Simulation summary

According to r2SCAN+rVV10, nickel iron aluminum sulfide (NiFeAl2S5) (Cm) (remark: the magnetic order is undecided) has a maximum atomic magnetic moment μ_max of 3.28 μ_B, a μ_0M_s of 0.07 T and a magnitude of the spin polarisation P at the Fermi energy of 13 %.
At the r2SCAN+rVV10 level, bismuth scandium iridium oxide (BiScIrO6) (P2_12_12) shows a maximum atomic magnetic moment μ_max of 0.83 μ_B, a μ_0M_s of 0.00 T, a magnitude of the spin polarisation P at the Fermi energy of 0.00 % and a ferromagnetic stabilization energy relative to the lowest competing magnetic order of -66 meV per magnetic atom.
According to r2SCAN+rVV10, Co2GeTe5 (P2/m) (remark: the magnetic order is undecided) has a maximum atomic magnetic moment μ_max of 1.06 μ_B, a μ_0M_s of 0.04 T, a magnitude of the spin polarisation P at the Fermi energy of 31 % and a ferromagnetic stabilization energy relative to the lowest competing magnetic order of 0.0 meV per magnetic atom.
According to r2SCAN+U, copper nickel oxide (Cu3NiO6) (C2/m) has a maximum atomic magnetic moment μ_max of 1.16 μ_B, a μ_0M_s of 0.11 T, a magnitude of the spin polarisation P at the Fermi energy of 88 % and a ferromagnetic stabilization energy relative to the lowest competing magnetic order of 8 meV per magnetic atom.
According to r2SCAN meta-GGA, HfMn3Co3Ni intermetallic (R-3m) has a maximum atomic magnetic moment μ_max of 3.49 μ_B, a μ_0M_s of 1.60 T, a magnitude of the spin polarisation P at the Fermi energy of 63 % and a ferromagnetic stabilization energy relative to the lowest competing magnetic order of 125 meV per magnetic atom.
According to r2SCAN+U+rVV10, Mn2WO7 (P21/c) has a maximum atomic magnetic moment μ_max of 2.55 μ_B, a μ_0M_s of 0.00 T and a ferromagnetic stabilization energy relative to the lowest competing magnetic order of -11 meV per magnetic atom.
At the r2SCAN meta-GGA level, BaWCu2 (R-3m) (remark: the magnetic order is undecided) shows a maximum atomic magnetic moment μ_max of 0.10 μ_B, a μ_0M_s of 0.04 T and a magnitude of the spin polarisation P at the Fermi energy of 0.00 %.
According to PBE0, iron gallium oxide (FeGa3O6) (P-6m2) has a maximum atomic magnetic moment μ_max of 3.74 μ_B and a ferromagnetic stabilization energy relative to the lowest competing magnetic order of -292 meV per magnetic atom.
According to r2SCAN meta-GGA, MgVCrCuZnSn (C2/m) (remark: the magnetic order is undecided) has a maximum atomic magnetic moment μ_max of 3.71 μ_B, a μ_0M_s of 0.00 T and a magnitude of the spin polarisation P at the Fermi energy of 0.00 %.
According to r2SCAN meta-GGA, Co4Ni5 intermetallic (I4/mmm) has a maximum atomic magnetic moment μ_max of 1.97 μ_B, a μ_0M_s of 1.31 T, a magnitude of the spin polarisation P at the Fermi energy of 77 % and a ferromagnetic stabilization energy relative to the lowest competing magnetic order of 122 meV per magnetic atom.
According to r2SCAN meta-GGA, KLiMn5Cu2As5 (P-4m2) has a maximum atomic magnetic moment μ_max of 3.94 μ_B, a μ_0M_s of 0.00 T, a magnitude of the spin polarisation P at the Fermi energy of 0.00 % and a ferromagnetic stabilization energy relative to the lowest competing magnetic order of -334 meV per magnetic atom.
According to r2SCAN meta-GGA, calcium palladium tungsten oxide (Ca2PdWO6) (P2_1/c) has a maximum atomic magnetic moment μ_max of 1.22 μ_B, a μ_0M_s of 0.00 T and a ferromagnetic stabilization energy relative to the lowest competing magnetic order of -68 meV per magnetic atom.